Calculated properties

formula	space group	functional	result
GeNb3Si2Ti3	P-62m	r2SCAN meta-GGA	bare intraband plasma frequency ħω_p 2.15 eV; lowest bare plasma energy over all polarisations 1.93 eV; position of the lowest plasmon resonance 19.10 eV; LSPR quality factor −ε′/ε″ (λ = 633 nm) 0.12; solar absorptance of an opaque sample 43 %; visible light transmittance of a 10 nm film 20 %
Hf5Co2Pt	I4/mcm	r2SCAN meta-GGA	bare intraband plasma frequency ħω_p 2.15 eV; lowest bare plasma energy over all polarisations 1.90 eV; position of the lowest plasmon resonance 17.22 eV; LSPR quality factor −ε′/ε″ (λ = 633 nm) 0.06; solar absorptance of an opaque sample 41 %; visible light transmittance of a 10 nm film 21 %
Ag9Ga2In	P4/mmm	r2SCAN meta-GGA	bare intraband plasma frequency ħω_p 7.91 eV; lowest bare plasma energy over all polarisations 7.66 eV; LSPR quality factor −ε′/ε″ (λ = 633 nm) 3.5; solar absorptance of an opaque sample 15 %; visible light transmittance of a 10 nm film 42 %; hyperbolic bandwidth 0.00 eV
HfInMgZr	P4/nmm	r2SCAN meta-GGA	bare intraband plasma frequency ħω_p 2.87 eV; lowest bare plasma energy over all polarisations 2.63 eV; position of the lowest plasmon resonance 14.05 eV; LSPR quality factor −ε′/ε″ (λ = 633 nm) 0.11; solar absorptance of an opaque sample 39 %; visible light transmittance of a 10 nm film 18 %
H5Na2Ni	P4/mmm	r2SCAN meta-GGA	bare intraband plasma frequency ħω_p 3.84 eV; lowest bare plasma energy over all polarisations 1.97 eV; position of the lowest plasmon resonance 3.90 eV; onset of interband transitions 6.55 eV; width of the transparency window above the plasmon 2.65 eV; LSPR quality factor −ε′/ε″ (λ = 633 nm) 1.9
Hf3Ir2Si3	Cmcm	r2SCAN meta-GGA	bare intraband plasma frequency ħω_p 3.38 eV; lowest bare plasma energy over all polarisations 3.30 eV; position of the lowest plasmon resonance 20.74 eV; solar absorptance of an opaque sample 51 %; visible light transmittance of a 10 nm film 27 %; hyperbolic bandwidth 0.00 eV
IrMg8Pt2	C2/m	r2SCAN meta-GGA	bare intraband plasma frequency ħω_p 5.23 eV; lowest bare plasma energy over all polarisations 4.49 eV; position of the lowest plasmon resonance 13.17 eV; LSPR quality factor −ε′/ε″ (λ = 633 nm) 0.87; solar absorptance of an opaque sample 30 %; visible light transmittance of a 10 nm film 33 %
Ga7La3Pt4	C2/m	r2SCAN meta-GGA	bare intraband plasma frequency ħω_p 3.19 eV; lowest bare plasma energy over all polarisations 2.48 eV; position of the lowest plasmon resonance 13.66 eV; LSPR quality factor −ε′/ε″ (λ = 633 nm) 0.37; solar absorptance of an opaque sample 37 %; visible light transmittance of a 10 nm film 24 %
IrCuAg	P4/nmm	r2SCAN meta-GGA	bare intraband plasma frequency ħω_p 5.27 eV; lowest bare plasma energy over all polarisations 4.08 eV; position of the lowest plasmon resonance 23.45 eV; LSPR quality factor −ε′/ε″ (λ = 633 nm) 0.60; solar absorptance of an opaque sample 30 %; visible light transmittance of a 10 nm film 17 %
YIrZn	P-62m	r2SCAN meta-GGA	bare intraband plasma frequency ħω_p 3.68 eV; lowest bare plasma energy over all polarisations 3.56 eV; position of the lowest plasmon resonance 14.03 eV; LSPR quality factor −ε′/ε″ (λ = 633 nm) 0.12; solar absorptance of an opaque sample 39 %; visible light transmittance of a 10 nm film 21 %
Mn2NbPt	P4/mmm	r2SCAN meta-GGA	bare intraband plasma frequency ħω_p 3.90 eV; lowest bare plasma energy over all polarisations 3.60 eV; position of the lowest plasmon resonance 13.22 eV; solar absorptance of an opaque sample 42 %; visible light transmittance of a 10 nm film 15 %; hyperbolic bandwidth 0.00 eV
Ti2Pd3Au3	R32	r2SCAN meta-GGA	bare intraband plasma frequency ħω_p 3.76 eV; position of the lowest plasmon resonance 10.03 eV; solar absorptance of an opaque sample 47 %; visible light transmittance of a 10 nm film 23 %; hyperbolic bandwidth 0.00 eV; avg. Im ε_inter for λ from 800 to 2500 nm 16
Ni12Si7Y2	P-6	r2SCAN meta-GGA	bare intraband plasma frequency ħω_p 2.25 eV; lowest bare plasma energy over all polarisations 1.69 eV; position of the lowest plasmon resonance 18.35 eV; LSPR quality factor −ε′/ε″ (λ = 633 nm) 0.17; solar absorptance of an opaque sample 42 %; visible light transmittance of a 10 nm film 31 %
Ga3Hf3Nb2	P63/mcm	r2SCAN meta-GGA	bare intraband plasma frequency ħω_p 2.52 eV; lowest bare plasma energy over all polarisations 2.18 eV; position of the lowest plasmon resonance 18.33 eV; solar absorptance of an opaque sample 45 %; visible light transmittance of a 10 nm film 19 %; hyperbolic bandwidth 0.00 eV
FLaPRh	P4/nmm	r2SCAN meta-GGA	bare intraband plasma frequency ħω_p 1.72 eV; lowest bare plasma energy over all polarisations 0.90 eV; position of the lowest plasmon resonance 11.87 eV; solar absorptance of an opaque sample 57 %; visible light transmittance of a 10 nm film 34 %; hyperbolic bandwidth 0.00 eV
As2La3N4Ta2	I4/mmm	r2SCAN meta-GGA	bare intraband plasma frequency ħω_p 2.22 eV; lowest bare plasma energy over all polarisations 0.29 eV; position of the lowest plasmon resonance 0.75 eV; onset of interband transitions 0.51 eV; width of the transparency window above the plasmon 0.32 eV; solar absorptance of an opaque sample 63 %
PdCu2Au2Zn2	C2/m	r2SCAN meta-GGA	bare intraband plasma frequency ħω_p 7.63 eV; lowest bare plasma energy over all polarisations 7.02 eV; LSPR quality factor −ε′/ε″ (λ = 633 nm) 1.4; solar absorptance of an opaque sample 24 %; visible light transmittance of a 10 nm film 40 %; hyperbolic bandwidth 0.00 eV
CaPt7Si2Sr2	R-3m	r2SCAN meta-GGA	bare intraband plasma frequency ħω_p 4.53 eV; lowest bare plasma energy over all polarisations 3.50 eV; LSPR quality factor −ε′/ε″ (λ = 633 nm) 0.71; solar absorptance of an opaque sample 37 %; visible light transmittance of a 10 nm film 37 %; hyperbolic bandwidth 0.00 eV
AcGa3Sr	Cmcm	r2SCAN meta-GGA	bare intraband plasma frequency ħω_p 2.59 eV; lowest bare plasma energy over all polarisations 1.01 eV; position of the lowest plasmon resonance 11.59 eV; solar absorptance of an opaque sample 52 %; visible light transmittance of a 10 nm film 28 %; hyperbolic bandwidth 0.00 eV
N2TaY	R-3m	r2SCAN meta-GGA	bare intraband plasma frequency ħω_p 5.89 eV; lowest bare plasma energy over all polarisations 4.90 eV; position of the lowest plasmon resonance 14.73 eV; LSPR quality factor −ε′/ε″ (λ = 633 nm) 1.9; solar absorptance of an opaque sample 25 %; visible light transmittance of a 10 nm film 47 %
Ag2Mg8Pt	C2/m	r2SCAN meta-GGA	bare intraband plasma frequency ħω_p 6.10 eV; lowest bare plasma energy over all polarisations 5.35 eV; position of the lowest plasmon resonance 10.28 eV; LSPR quality factor −ε′/ε″ (λ = 633 nm) 0.78; solar absorptance of an opaque sample 21 %; visible light transmittance of a 10 nm film 23 %
Ge3OZr5	P63/mcm	r2SCAN meta-GGA	bare intraband plasma frequency ħω_p 3.02 eV; lowest bare plasma energy over all polarisations 2.41 eV; position of the lowest plasmon resonance 17.47 eV; solar absorptance of an opaque sample 49 %; visible light transmittance of a 10 nm film 27 %; hyperbolic bandwidth 0.00 eV
Ba2GeZn3	Fmmm	r2SCAN meta-GGA	bare intraband plasma frequency ħω_p 2.35 eV; lowest bare plasma energy over all polarisations 1.82 eV; position of the lowest plasmon resonance 10.09 eV; LSPR quality factor −ε′/ε″ (λ = 633 nm) 0.44; solar absorptance of an opaque sample 47 %; visible light transmittance of a 10 nm film 45 %
Co5V3	Cmmm	r2SCAN meta-GGA	bare intraband plasma frequency ħω_p 2.68 eV; lowest bare plasma energy over all polarisations 2.49 eV; position of the lowest plasmon resonance 16.22 eV; solar absorptance of an opaque sample 39 %; visible light transmittance of a 10 nm film 11 %; hyperbolic bandwidth 0.00 eV